DFT results

DFT (PBE) predicts that MgCdZn3Te5 (magnesium cadmium zinc telluride) (space group R3m) has a hole mass (harmonic mean over directions) of 0.247 m_e.
rev-vdW-DF2 predicts that Pb2SnI6 (lead tin iodide) (space group P3m1) (+4.5% equibiaxial strain in (0001), other strain components zero) has a hole mass (harmonic mean over directions) of 1.998 m_e.
DFT (PBE) predicts that K3Cl2I (space group P-6m2) (at 8 GPa) has a hole mass (harmonic mean over directions) of 0.709 m_e.
DFT (PBEsol) gives InGa3O6 (indium gallium oxide) (space group Cm) (remark: doubtful) a hole mass (harmonic mean over directions) of 3.211 m_e.
optB88-vdW gives wurtzite SnC (space group P63mc) (+0.75% biaxial strain in the (0001) plane) a hole mass (harmonic mean over directions) of 0.156 m_e, an energy relative to the unstrained cell of 1.738 meV/atom and a mean in-plane stress, positive in tension of 2.123 GPa.
GFN1-xTB (tight binding) gives GeSi2N4 (space group Cc) (-0.5% uniaxial strain along [010]) (remark: doubtful) a hole mass (harmonic mean over directions) of 2.759 m_e.
DFT (PBEsol) gives HfZr3O8 (hafnium zirconium oxide) (space group Pmm2) ((100) plane strained biaxially by +2.4%) a hole mass (harmonic mean over directions) of 1.226 m_e, an energy relative to the unstrained cell of 10.31 meV/atom and a mean in-plane stress, positive in tension of 6.135 GPa.
DFT (PBEsol) predicts that Li3SbS4 (space group I-43m) has a hole mass (harmonic mean over directions) of 0.669 m_e.
WC gives cubic CsSnBr3 (space group Pm-3m) (ε_[110] = +1%, uniaxial) a hole mass (harmonic mean over directions) of 0.062 m_e.
DFT (PBEsol) predicts that Zr4HfO10 (zirconium hafnium oxide) (space group R-3m) ((0001) plane strained biaxially by +1%) has a hole mass (harmonic mean over directions) of 0.715 m_e, an energy relative to the unstrained cell of 1.974 meV/atom and a mean in-plane stress, positive in tension of 2.915 GPa.
PBE+D3(BJ)+SOC gives rock-salt RbBr (space group Fm-3m) a hole mass (harmonic mean over directions) of 1.457 m_e.
optB88-vdW gives CuScI3Br (space group Cm) a hole mass (harmonic mean over directions) of 0.752 m_e.
DFT (PBE) predicts that Hf2ZrSSe5 (space group P3m1) (remark: doubtful: the gap is so narrow that the bands may be inverted) has a hole mass (harmonic mean over directions) of 0.251 m_e.
DFT (PBE) gives NaAuBr3 (sodium gold bromide) (space group C2/m) (remark: doubtful) a hole mass (harmonic mean over directions) of 0.330 m_e.
DFT (PBEsol) predicts that ilmenite CdSnO3 (space group R-3) ((11-20) plane strained biaxially by +3%) (remark: doubtful) has a hole mass (harmonic mean over directions) of 2.338 m_e and an energy relative to the unstrained cell of 13.59 meV/atom.
DFT (PBE) gives TlGaSeTe (space group Fmmm) (ε_[100] = +1%, uniaxial) a hole mass (harmonic mean over directions) of 0.496 m_e, an energy relative to the unstrained cell of 0.542 meV/atom and a uniaxial stress, positive in tension of 0.617 GPa.